Q: What does LDA give for indium tin bismuth antimonide (In4Sn4Bi3Sb) (P-43m) (remark: doubtful)?
A: The density of electronic states g(E) within roughly 0.4 eV on either side of the Fermi level is 0.305 states/eV per atom.

Task: estimate the HSE06 result for the Ca-Pd-Au-Zn compound Ca8Pd5AuZn2 (Fmm2) (Fmm2 order with 33% unlike pairs).
Answer: density of electronic states g(E) within roughly 0.4 eV on either side of the Fermi level 0.371 states/eV per atom

Task: estimate the PBEsol result for Ni4PdCoPt2Si4 (Amm2) (+1% biaxial strain in the (001) plane, other dimensions held).
Answer: density of electronic states g(E) within roughly 0.4 eV on either side of the Fermi level 0.378 states/eV per atom, elastic strain energy 3.588 meV/atom and average of the two in-plane principal stresses (tension taken as positive) 4.565 GPa

Q: What does TASK give for titanium molybdenum tantalum sulfide (TiMo2TaS8) (P-6m2) (+1.6% uniaxial strain along [1-100])?
A: The density of electronic states g(E) within roughly 0.4 eV on either side of the Fermi level is 0.274 states/eV per atom.

Task: estimate the r2SCAN result for Ga3Sb4BN8 (P3m1) (on the lattice of Ga3Al4BN8).
Answer: density of electronic states g(E) within roughly 0.4 eV on either side of the Fermi level 0.161 states/eV per atom

Task: estimate the PBEsol result for Pb7SiC4 (P3m1).
Answer: density of electronic states g(E) within roughly 0.4 eV on either side of the Fermi level 0.316 states/eV per atom

Task: estimate the HSE06 result for SnTi8GeN4O2 (Imm2).
Answer: density of electronic states g(E) within roughly 0.4 eV on either side of the Fermi level 0.399 states/eV per atom

Task: estimate the vdW-DF2 result for SnNb3S5Se3 (P3m1) (at 0.5 GPa).
Answer: density of electronic states g(E) within roughly 0.4 eV on either side of the Fermi level 0.528 states/eV per atom

Q: What does optB86b-vdW give for the Ta-Nb-Ir compound Ta3Nb4Ir6 (R-3m)?
A: The density of electronic states g(E) within roughly 0.4 eV on either side of the Fermi level is 0.838 states/eV per atom.

Q: What does SOGGA give for Ba3NiRu2Ir3As6 (F222) (-1.2% biaxial strain in the (100) plane)?
A: The density of electronic states g(E) within roughly 0.4 eV on either side of the Fermi level is 0.571 states/eV per atom.

Q: What does r2SCAN give for the Nb-Pt compound NbPt3 (P2_1/m) (at 10 GPa)?
A: The density of electronic states g(E) within roughly 0.4 eV on either side of the Fermi level is 0.460 states/eV per atom.

Q: What does r2SCAN give for Pb2Sr3Ba3SbGe3 (C2)?
A: The density of electronic states g(E) within roughly 0.4 eV on either side of the Fermi level is 0.491 states/eV per atom.